DFT results

r2SCAN run on Sc12NbC7 (space group R-3) finished: imaginary part of the interband dielectric function at 0.5 eV = 39, imaginary part of the interband dielectric function at 0.75 eV = 22, imaginary part of the interband dielectric function at 1 eV = 17, imaginary part of the interband dielectric function at 1.25 eV = 14, imaginary part of the interband dielectric function at 1.5 eV = 18, imaginary part of the interband dielectric function at 2 eV = 12